Computed values

When a neutral manganese vacancy defect in MnO (space group R3̄m) (-3.6% biaxial strain in the (0001) plane, 28-atom supercell) is calculated with PBE0, the theoretical widest gap near the Fermi level is 2.262 eV, the theoretical gap between filled and empty levels is 0.000 eV, the net spin moment of the cell is 3 μB and the largest spin moment on one atom is 4.501 μB. In experiments on undoped MnO (Fm-3m), the band gap is 3.7 eV. When a neutral tellurium vacancy defect (site 6 of 7) in W₂Mo₂STe₇ (space group P3m1) (supercell size: 36 atoms) is calculated with HSE06, the theoretical widest gap near the Fermi level is 0.327 eV, the theoretical gap between filled and empty levels is 0.327 eV, the net spin moment of the cell is 2 μB and the largest spin moment on one atom is 0.703 μB. When Sc4N2Se3 (space group C2/m) is calculated with r²SCAN+rVV10, the theoretical widest gap near the Fermi level is 1.613 eV and the theoretical gap between filled and empty levels is 1.613 eV. When K₂SnSe₃ (space group P1̄) is calculated with HSE06+SOC, the theoretical widest gap near the Fermi level is 2.659 eV and the theoretical gap between filled and empty levels is 2.659 eV. We ran HISS on arsenic substituting for sulfur (site 2 of 2) in Ag₂In₂S₃Te (space group C2) (1-in-12 replacement) and found that its theoretical widest gap near the Fermi level is 1.177 eV, its theoretical gap between filled and empty levels is 1.177 eV, its net spin moment of the cell is 1 μB and its largest spin moment on one atom is 0.397 μB. We ran PBEsol+SOC on a neutral oxygen vacancy defect (site 1 of 4) in UCu₂P₂O₁₀ (space group C2/m) (supercell size: 30 atoms) and found that its theoretical widest gap near the Fermi level is 0.241 eV and its theoretical gap between filled and empty levels is 0.000 eV. We ran r2SCAN on a neutral Se vacancy (next to 4 Zn) in MgZn2Se3 (space group I-4m2) (30-atom cell) and found that its theoretical widest gap near the Fermi level is 2.247 eV and its theoretical gap between filled and empty levels is 2.247 eV. When Al4PAsSb2 (space group Pmm2) is calculated with PBEsol, the theoretical widest gap near the Fermi level is 0.562 eV and the theoretical gap between filled and empty levels is 0.562 eV.